Calculated properties

formula; case; functional; remark; result
amorphous mixed oxide of indium, gallium and zinc in the atomic proportions 2:1:1; metal with a share of the trapped electrons at an O vacancy (charge 0); HSE06 on r²SCAN geometries; "such values missed their lab check; a learned potential made the glass; some sites may ionize in a larger cell"; "highest gallium-71 quadrupolar coupling magnitude C_Q across 21 sites where the atom is gallium 32.9 MHz; standard deviation (1σ) of the magnitude of the ⁷¹Ga quadrupolar coupling constant C_Q over 21 sites where that atom is Ga 5.4 MHz; average absolute ⁷¹Ga C_Q of the 18 Ga sites with 3 O bonds 20.7 MHz; average absolute ⁷¹Ga C_Q of the 3 Ga sites with 4 O bonds 17.2 MHz"
Ga2O3 with an amorphous structure; "metal with a share of the trapped electrons at an O vacancy holding one H (charge -1; with two electrons trapped on metals)"; HSE06 on r²SCAN geometries; "such values missed their lab check; a learned potential made the glass; some sites aren't minima in HSE06; some sites include a lasting rearrangement of the glass"; "site-averaged size of the nuclear quadrupole coupling constant C_Q of ⁷¹Ga over 4 sites with 3 O and 1 H neighbors 29.1 MHz; average absolute ⁷¹Ga C_Q of the 8 Ga sites with 4 O bonds 24.3 MHz"
amorphous mixed oxide of indium, gallium and zinc in the atomic proportions 1:4:1; "metal with a share of the trapped electrons at an O vacancy holding one H (charge -1; with two electrons trapped on metals)"; LAK on r²SCAN geometries; "such values missed their lab check; a learned potential made the glass; some sites may ionize in a larger cell; some sites include a lasting rearrangement of the glass; most sites are probably less stable than at charge +1"; "highest gallium-71 quadrupolar coupling magnitude C_Q across 31 sites where the atom is gallium 45.8 MHz; standard deviation (1σ) of the magnitude of the ⁷¹Ga quadrupolar coupling constant C_Q over 31 sites where that atom is Ga 9.4 MHz; average absolute ⁷¹Ga C_Q of the 23 Ga sites with 3 O bonds 25.2 MHz; average absolute ⁷¹Ga C_Q of the 4 Ga sites with 4 O bonds 20.9 MHz"
a-GaZnO (Ga:Zn = 1:2); nearest metal to an H on metal at interstitial H (charge -1); r²SCAN; "such values missed their lab check; a learned potential made the glass; some sites include a lasting rearrangement of the glass; most sites probably have a lower form"; "gallium-71 quadrupolar coupling magnitude C_Q averaged across 7 sites where the atom is gallium 22.1 MHz; lower end of the range of unsigned ⁷¹Ga quadrupole couplings C_Q at 7 such gallium sites 7.1 MHz; highest gallium-71 quadrupolar coupling magnitude C_Q across 7 sites where the atom is gallium 32.2 MHz; standard deviation (1σ) of the magnitude of the ⁷¹Ga quadrupolar coupling constant C_Q over 7 sites where that atom is Ga 10.1 MHz"
amorphous InGaZnO4 of low density (4.75 g/cm³); nearest metal to an H on metal at an O vacancy holding two H (charge 0); LAK on r²SCAN geometries; "such values missed their lab check; a learned potential made the glass; some sites include a lasting rearrangement of the glass"; "highest gallium-71 quadrupolar coupling magnitude C_Q across 8 sites where the atom is gallium 37.5 MHz; standard deviation (1σ) of the magnitude of the ⁷¹Ga quadrupolar coupling constant C_Q over 8 sites where that atom is Ga 10.8 MHz"
amorphous In-Ga-Zn oxide (In:Ga:Zn = 2:3:1); nearest metal to an H on metal at an O vacancy holding two H (charge 0); r²SCAN; "such values missed their lab check; a learned potential made the glass; some sites include a lasting rearrangement of the glass"; "gallium-71 quadrupolar coupling magnitude C_Q averaged across 9 sites where the atom is gallium 18.7 MHz; lower end of the range of unsigned ⁷¹Ga quadrupole couplings C_Q at 9 such gallium sites 7.1 MHz; highest gallium-71 quadrupolar coupling magnitude C_Q across 9 sites where the atom is gallium 29.3 MHz; standard deviation (1σ) of the magnitude of the ⁷¹Ga quadrupolar coupling constant C_Q over 9 sites where that atom is Ga 6.8 MHz"
a-InGaO (In:Ga = 1:2); "metal with a share of the trapped electrons at an O vacancy holding one H (charge -1; with two electrons trapped on metals)"; LAK on r²SCAN geometries; "such values missed their lab check; a learned potential made the glass; some sites aren't minima in HSE06; some sites include a lasting rearrangement of the glass; most sites are probably less stable than at charge +1"; "gallium-71 quadrupolar coupling magnitude C_Q averaged across 17 sites where the atom is gallium 24.5 MHz; lower end of the range of unsigned ⁷¹Ga quadrupole couplings C_Q at 17 such gallium sites 13.7 MHz; highest gallium-71 quadrupolar coupling magnitude C_Q across 17 sites where the atom is gallium 44.9 MHz; standard deviation (1σ) of the magnitude of the ⁷¹Ga quadrupolar coupling constant C_Q over 17 sites where that atom is Ga 9.7 MHz"